DFT results

According to r2SCAN meta-GGA, ScRh6P4 (P-6) has a density of 8.48 g/cm³, an energy above competing phases of 46 meV/atom, a cohesive energy of 5.52 eV/atom and a states at Fermi level of 0.39 per eV per atom.
According to DFT (PBE), CsSe6Ta3 (P31m) has a net moment of 0.00 μB per atom.